{"formula": "rhombohedral LiLuS2", "sg": "R-3m", "xc": "vdW-DF2", "hole mass (harmonic mean over directions) [m_e]": 0.925, "shear modulus (Hill average) [GPa]": 29.78, "Young's modulus (Hill average) [GPa]": 74.29, "elastic constant C11 [GPa]": 115.2, "elastic constant C12 [GPa]": 29.05}